Calculations on CaRu6As4 (space group P-6m2, No. 187) with r2SCAN meta-GGA yield a mean interband ε2 from 800 to 2500 nm of 41.

Calculations on Pd8Ga2Al (space group Immm, No. 71) with r2SCAN meta-GGA yield a mean interband ε2 from 800 to 2500 nm of 40.

Calculations on CoPd5P (space group P4/mmm, No. 123) with r2SCAN meta-GGA yield a mean interband ε2 from 800 to 2500 nm of 35.

With r2SCAN meta-GGA, we obtain for RhPt8Al2 (space group C2/m, No. 12) a mean interband ε2 from 800 to 2500 nm of 75.

Calculations on Sc5TiRu6 (space group Immm, No. 71) with r2SCAN meta-GGA yield a mean interband ε2 from 800 to 2500 nm of 10.

With r2SCAN meta-GGA, we obtain for Pd2PtCu3 (space group Cmmm, No. 65) a mean interband ε2 from 800 to 2500 nm of 30.

With r2SCAN meta-GGA, we obtain for Zr6SnSb (space group Amm2, No. 38) a mean interband ε2 from 800 to 2500 nm of 41.

Calculations on CaRhPt2B (space group P4/mmm, No. 123) with r2SCAN meta-GGA yield a mean interband ε2 from 800 to 2500 nm of 31.